First-principles data

LAK on r²SCAN geometries run on amorphous InGaZnO4 cooled from the melt at 3 K/ps, In atom (bonded to 5 O at 2.04 to 2.43 Å), defect-free, quenched sample 2 (remark: such values missed their lab check, which had only other elements; a learned potential made the glass) finished: quadrupole coupling C_Q of ¹¹⁵In = 224 MHz
r²SCAN+rVV10 run on phosphosilicate glass (PSG) with P:Si = 1:8 (Si32P4O74 model), reaction P-O + NH3 → P-NH2 + H-O of one molecule with one P-O bond, lowest found in a search over such bonds (remark: this method missed its lab check on reaction energies; the glass is a bond-switching model) finished: reaction energy (from the free gas and the empty glass, negative if favourable) = -0.55 eV
optB88-vdW//r²SCAN+rVV10 run on hydroxylated monoclinic ZrO2 (-111) surface with a bridging OH density of 4.5 nm⁻², reaction O-H* + MoCl5 → O-MoCl4* + HCl at a full inhibitor layer of butanethiol (bound by BuSH + OH* → C4H9S* + H2O; 3.0 per nm²), 1.33 nm² cell (remark: not checked against measurements; from a constrained structure, not a true saddle) finished: transition-state energy (relative to the separated reactants) = -0.56 eV, activation barrier (from the adsorbed state) = 1.84 eV, shift of the transition-state energy by the inhibitor (inhibited less uninhibited surface, each at its best site) = 1.32 eV
r²SCAN on r²SCAN+rVV10 geometries run on pristine copper (111) substrate, surface Cu atom (bonded to 9 Cu, and to N of the adsorbate; 0.1 Å above the adsorbate-free surface's top heavy atom) beside intact adsorbed NH3, coverage 1.14 per nm² finished: Bader charge of Cu (ground state) = 0.17 e, Bader charge of Cu (with the core hole, counting its charge) = 0.67 e
optB88-vdW//r²SCAN+rVV10 run on clean (110) surface of molybdenum, MoCl5 adsorbed on a full inhibitor layer of bis(dimethylamino)dimethylsilane (bound by SiMe2(NMe2)2 → SiC6H17N2* + ½ H2; 2.0 per nm²), 1.54 nm² cell (remark: not checked against measurements; the adsorbed precursor is ionized, so this holds only at about one per cell) finished: molecular adsorption energy (negative if bound) = -2.51 eV
DFT-HSE06 run on baddeleyite-type hafnium oxide, N interstitial next to the N interstitial, charge +1, spin 1/2, about C1 symmetry, nucleus: Hf with 7 O at 2.04 to 2.52 Å and 2 N at 2.12 to 2.64 Å, 2.12 Å from the atom with the most spin (remark: this charge is never the stable one; the isotropic part lacks core polarization) finished: isotropic ¹⁷⁷Hf hyperfine coupling a = 40.7 MHz, axial ¹⁷⁷Hf hyperfine coupling b (A∥ = a + 2b) = 3.55 MHz
DFT-r2SCAN run on Ti at the Al Σ3 (112)[1-10] symmetric tilt GB (fcc), substituting for Al 1.1 Å from the boundary plane, one solute atom per 0.78 nm² (remark: this method missed its lab check; may depend on the cell's size) finished: segregation energy from a substitutional site in bulk Al (negative if bound) = -0.16 eV
transition-state theory on RPBE//r²SCAN+rVV10 run on 2×2-reconstructed GaN(0001) with N adatoms and H termination outside the reaction site, reaction SiH3* + H* → SiH4(g) (recombinative desorption) at an adatom and the nearest rest atom (N-SiH3 and Ga-H), 1.05 nm² cell (remark: r2SCAN+rVV10 missed its lab check on barriers; the products lie above the transition state) finished: log10 of the rate constant of crossing the barrier in s⁻¹ (700 °C) = -1.5, log10 of the rate constant of crossing the barrier in s⁻¹ (900 °C) = 1.0, log10 of the rate constant of crossing the barrier in s⁻¹ (1100 °C) = 2.7